Formula, Symmetry, Method, Remark, min(E_non-FM) − E_FM [meV per magnetic atom]
orthorhombic MnHPO₄·H₂O, "Ama2, #40", r2SCAN+U+rVV10, -, -10.5
LiMnRuCl6, P312, r2SCAN+U+rVV10, -, -12
monoclinic CoFeO₄H₂, "P2₁/c, #14", r2SCAN+U, -, -105.1
CsMnFeSe3, Ama2, r2SCAN+rVV10, -, -360
tetragonal CrMnRbSe₂, "I4̄m2, #119", DFT (r2SCAN), -, -568
monoclinic Co₂Cs₃O₅, "Pm, #6", r2SCAN+U, the magnetic order is undecided, -261
orthorhombic Ga₂RuEu, "Cmcm, #63", DFT (r2SCAN), -, 6
rhombohedral CrCo₃AgSe₅, "R3m, #160", DFT (r2SCAN), -, -104
V2O3F, Pc, r2SCAN+U, -, 15.2
monoclinic FeO(OH)·2H₂O, "P2₁, #4", r2SCAN+rVV10, -, -273
tetragonal V₂RbHTe₂, "P4/mmm, #123", r2SCAN+rVV10, -, -322
monoclinic CoFe₂MnB₄, "Pm, #6", DFT (r2SCAN), -, -32
monoclinic VCrBr₄, "C2/c, #15", r2SCAN+U, -, -7
orthorhombic Ge₃VO₈, "Cmmm, #65", DFT (r2SCAN), -, -6
orthorhombic CrY₂O₅, "Pnma, #62", r2SCAN+U, -, -1
RbFe2Br7, C2, r2SCAN+rVV10, -, -46
monoclinic RuCdBr₆, "C2, #5", r2SCAN+rVV10, -, -11
cubic PdMnAc₂O₆, "Fm3̄m, #225", r2SCAN+U, -, -95
La2Mn2GaGe3, I-4m2, DFT (r2SCAN), -, -105
orthorhombic V₃NF₅, "Pmn2₁, #31", DFT (r2SCAN), -, -5
monoclinic Mn₃Li₂B₂O₇, "Cc, #9", DFT (r2SCAN), -, -173
hexagonal Mn₂Ge, "P6̄2m, #189", DFT (r2SCAN), -, 58
tetragonal CuMn₂NaAs₂, "I4₁md, #109", DFT (r2SCAN), -, -425
tetragonal TaRuK₂O₆, "P4/mmm, #123", DFT (r2SCAN), -, -278